* amorphous SiO2 with 4.1 OH per nm², etch step (*O)3SiCl + HCl(g) + H2O(g) → (*O)2SiCl2 + *OH + H2O(g) (HCl breaking the Si-O back bond, with H2O as the proton's relay), at the Si that starts bonded to O at 1.60, O at 1.62, O at 1.64 and Cl at 2.04 Å, whose 1.64 Å bond breaks, 1.45 nm² cell: RPBE//r²SCAN+rVV10 (remark: r2SCAN+rVV10 missed its lab check on barriers; one patch of a glass that a learned potential made; one site of one small amorphous model; the reference surface relaxed to a lower form; the surface is metastable, as it has a lower form) activation energy from the adsorbed state 1.35 eV, ΔE‡ measured from the separated reactants 1.07 eV, reverse activation energy relative to the adsorbed products 2.24 eV
* otherwise clean silicon(001)-2×1, strained by +3.0% in-plane, reaction SiH2Cl* → SiH2* + Cl* (decomposition of an adsorbed fragment; the group's Cl moves to a surface Si atom that is three or more bonds from its site, and its Si atom bonds to a surface Si atom that is two bonds from its site) at the two atoms of one dimer (Si-SiH2Cl and Si-Cl), 2.51 nm² supercell: RPBE//r²SCAN+rVV10 (remark: r2SCAN+rVV10 missed its lab check on barriers; a bare dimer is flat rather than buckled in some state; on this stretched face a flat dimer may be lower; the path was followed in a higher electronic state) Ea (relative to an intermediate) 0.93 eV, ΔE‡_overall, largest rise from any state to a subsequent one 0.96 eV